Simulation summary

At the DFT (r2SCAN) level, MgMn2S4 in P2/m shows a nearest-neighbour Mn–S distance of 2.34 Å and a nearest-neighbour Mg–S distance of 2.49 Å.
According to DFT (r2SCAN), AuRhSe4 in P2/m has an incompressibility of 51 GPa.
According to hybrid DFT (HSE06), Rh2PdCs2S4 in No. 69 has a computed VBM–CBM gap of 1.3 eV.
According to DFT (r2SCAN), MgAg4Bi in F-43m has a computed energy gap including spin-orbit interaction of 0.00 eV.
At the DFT (r2SCAN) level, PtRh2Sc4 in No. 166 shows an unscreened plasma frequency of 4.05 eV, a Fermi velocity vF (rms) of 4.82 ×10⁵ m/s, a ρ0 × λ of 14.9 ×10⁻¹⁶ Ω m², a minimum plasma frequency of 4.05 eV, a maximum plasma frequency of 4.06 eV and a product of resistivity and electron mean free path along the most favourable axis of 14.6 ×10⁻¹⁶ Ω m².
According to DFT (r2SCAN), InNa4SbO6 in No. 5 has a modulus of elasticity in shear of 57.3 GPa, a modulus of elasticity of 142 GPa, a Poisson ratio (ν) of 0.24, a ρ of 4.86 g/cm^3, a K of 87.6 GPa and a universal anisotropy factor AU of 0.49.
According to DFT (r2SCAN), AlMg2NaF8 in No. 65 has an average Bader charge of Na of 0.90 e, an average Bader charge of Mg of 1.80 e, an average Bader charge of Al of 2.64 e and an average Bader charge of F of -0.89 e.
At the DFT (r2SCAN) level, Ni5AlSe8 in F-43m shows a logarithmic volume derivative of the magnetic moment of 1.94 and a K of 82.0 GPa.